DFT results

r2SCAN on HSE06 geometries run on monoclinic HfO2, niobium-on-hafnium substitution next to a sulfur-on-oxygen substitution (Nb_{Hf}–S_{O}), charge -1, spin 1, on the O site with 3 Hf at a mean 2.08 Å, about C1 symmetry, nucleus: S with 1 Nb at 2.34 Å, 3 Hf at 2.37 to 3.06 Å and 1 O at 2.69 Å, part of the defect, 2.34 Å from the atom with the most spin finished: quadrupole coupling eQVzz/h of ³³S = -6.92 MHz, net spin on the atom (in its Voronoi cell) = 0.054 electrons
DD-PBE0 on HSE06 geometries run on corundum (Al2O3), sulfur-on-oxygen substitution (S_{O}), charge +1, spin 1/2, about C2 symmetry, nucleus: S with 4 Al at 2.13 to 2.28 Å, part of the defect and with the most spin (remark: this charge is never the stable one) finished: quadrupole coupling eQVzz/h of ³³S = -42.4 MHz, net spin on the atom (in its Voronoi cell) = 0.659 electrons
DD-PBE0 on HSE06 geometries run on 4H-SiC, sulfur-on-carbon substitution next to a titanium-on-silicon substitution (S_{C}–Ti_{Si}), 4H polytype, charge 0, spin 1, on the quasi-cubic site of C and the quasi-cubic site of Si, about C3v symmetry, nucleus: S with 3 Si at 2.16 to 2.17 Å and 1 Ti at 2.31 Å, part of the defect, 2.31 Å from the atom with the most spin finished: quadrupole coupling eQVzz/h of ³³S = 9.53 MHz, net spin on the atom (in its Voronoi cell) = 0.118 electrons
HSE06 run on alpha-quartz SiO2 (space group P3221), carbon-on-silicon substitution next to a sulfur-on-oxygen substitution (C_{Si}–S_{O}), charge -1, spin 1/2, about C1 symmetry, nucleus: S with 1 Si at 1.97 Å, part of the defect, 3.05 Å from the atom with the most spin (remark: a lower, rearranged state exists) finished: quadrupole coupling eQVzz/h of ³³S = -17.3 MHz, field-gradient asymmetry η = 0.07, net spin on the atom (in its Voronoi cell) = 0.004 electrons, net s spin on the atom (in its PAW sphere) = 0.001 electrons, net p spin on the atom (in its PAW sphere) = 0.002 electrons